At the r2SCAN with HSE06 band edges level, Sc3Ru on amorphous SiO2 (remark: a learned potential made the glass; doubtful) shows a hole injection barrier of 5.863 eV.
At the r2SCAN+rVV10 with HSE06 band edges level, orthorhombic PtGe2(010) on an orthorhombic CsPbBr3(010) substrate (remark: this method failed a lab check: a barrier's change between two metals on one substrate) shows a hole injection barrier of 0.86 eV.
At the r2SCAN with hybrid band edges level, the a-Sr0.6Hf0.4O1.4–GaN interface (remark: a learned potential made the glass) shows a valence-band edge of the semiconductor above that of the insulator of 0.689 eV.
At the r2SCAN with HSE06 band edges level, a crystalline Zr3Lu/a-ZrO2 gate stack, with 4.5 interfacial O atoms per nm² (remark: a learned potential made the glass; doubtful) shows a hole injection barrier of 4.298 eV.
At the r2SCAN with HSE06 band edges level, a largely disordered AgAl/a-HfO2 gate stack, with 7 interfacial O atoms per nm² (remark: a learned potential made the glass; doubtful) shows a hole injection barrier of 4.144 eV.
According to r2SCAN with HSE06 band edges, a Sc3Nb/a-ZrO2 gate stack (remark: a learned potential made the glass; doubtful) has a hole injection barrier of 4.299 eV.
According to r2SCAN with HSE06 band edges, a crystalline Zr3MoC4/a-ZrO2 gate stack, with 4.5 interfacial O atoms per nm² (remark: a learned potential made the glass; doubtful) has a hole injection barrier of 4.224 eV.
According to r2SCAN with hybrid band edges, amorphous Al0.9In0.1O1.5 on GaN (remark: a learned potential made the glass) has a valence-band edge of the semiconductor above that of the insulator of 1.543 eV.
At the r2SCAN with hybrid band edges level, the a-Ca2Sc2O5–GaN interface (remark: a learned potential made the glass) shows a valence-band edge of the semiconductor above that of the insulator of 1.00 eV.
According to r2SCAN with HSE06 band edges, CuW on amorphous SiO2 (remark: a learned potential made the glass; doubtful) has a hole injection barrier of 5.154 eV.
According to r2SCAN with HSE06 band edges, largely disordered Ca on amorphous Al2O3 (remark: a learned potential made the glass; doubtful) has a hole injection barrier of 5.438 eV.
At the r2SCAN with hybrid band edges level, the a-Mg0.9P0.1O1.15–GaN interface (remark: a learned potential made the glass) shows a valence-band edge of the semiconductor above that of the insulator of 1.97 eV.